Compound; Space group; Case; Theory; Calculated band gap [eV]; lab value
orthorhombic Mg2BiSbN4; Pmn21, No. 31; -; GW (G₀W₀@PBEsol); 1.6; -
monoclinic SnTiSe4; C2/m, No. 12; -; r2SCAN+rVV10; 0.0; -
rhombohedral ordered Mg0.5Hg0.25Zn0.25S; R3m, No. 160; ordered, space group R3m, 30% unlike pairs; HSE06; 2.1; -
monoclinic ordered LiBa0.5Sr0.25Ca0.25P; C2/m, No. 12; uniaxial [100] strain of -1.5%; PBEsol; 0.6; -
tetragonal Pb2AlBiO6; I4/m, No. 87; -; HSE06; 1.6; -
orthorhombic VTiSi4; F222, No. 22; under biaxial strain of +3% in the (001) plane, other dimensions fixed; PBEsol; 0.0; -
cubic NbMn2Ga; Fm-3m, No. 225; ferromagnetic order; MVS; 0.0; -
hexagonal Nb4LiAlC2; P-6m2, No. 187; -; PBEsol; 0.0; -
SmNiRuGe2; I-4m2; at 1.5 GPa; HSE06; 0.0; -
orthorhombic ordered Ba0.5Sr0.5ZrO3; Amm2, No. 38; (100) biaxial strain, ε = +1%; HSE06@PBE; 5.2; -
cubic ScPb2TaO6; -; under an applied pressure of 12 GPa; AM05; 2.6; -
trigonal ordered Ga0.625Al0.375Se0.625S0.375; P3m1, No. 156; under an applied pressure of 4.5 GPa; rev-vdW-DF2; 0.6; -
Ta3NbRu2; P-1; -; r2SCAN+SOC; 0.0; -
Tb2O3; P-3m1; +2% biaxial strain in the (0001) plane, other dimensions held; PBEsol; 0.0; unstrained Tb2O3 (Ia-3): band gap 3.8 eV
LaGaH6; R-3m; -; HSE06; 0.4; -
orthorhombic TaW2MoSe8; Imm2, No. 44; -; BEEF-vdW; 0.0; -
KO2I; C2/c; -; AM05; 1.2; -
Pb6CdSnSe8; P2/m; -; r²SCAN; 0.4; -
rhombohedral Li2CaAg2As2; R-3m, No. 166; -; r²SCAN; 0.0; -
tetragonal CeAgAuGa2; P4/nmm, No. 129; -; PBEsol+SOC; 0.0; -
monoclinic Ta2NbSe4; Pm, No. 6; -; r²SCAN; 0.0; -
cubic Sr2BiTaO6; Fm-3m, No. 225; same cell size and shape as Ba2BiTaO6; vdW-DF-cx; 2.3; -
trigonal In5Ga2SbN8; P3m1, No. 156; same cell size and shape as In5Ga2AlN8; HSE06; 0.0; -
cubic Pb2AlNbO6; Fm-3m, No. 225; uniaxial [110] strain of -1.2%; r²SCAN; 2.9; -